r2SCAN+rVV10 run on bulk crystalline AlF₃ in R-3c, etch reaction AlF3(s) + 3 H2(g) → AlH3(g) + 3 HF(g) finished: overall reaction energy per removed atom = 8.78 eV